Computed values

## YAgS2 (P3m1)
r2SCAN results
mean atomic volume: 23 A^3/atom

## LuCN2F (Cmcm)
r2SCAN results
polycrystalline transverse sound velocity: 2.937 km/s
Debye temperature from elastic constants: 433.1 K